DFT results

According to HSE06 ΔSCF on r2SCAN+rVV10 geometries, a surface O atom (bonded to H and Si, and to Al of the adsorbate; 0.1 Å above the adsorbate-free surface's top heavy atom) beside intact adsorbed AlMe3 on α-cristobalite SiO2(101) surface with 4.9 single silanol groups per nm² (surface concentration Γ = 0.61 nm⁻²) (remark: its lab check passed, but had no case like this) has an O 1s BE (vs. E_vac of the adsorbate-free surface, one-point calibration to experiment) of 539.46 eV and an O 1s BE shift from the substrate signal of 1.51 eV.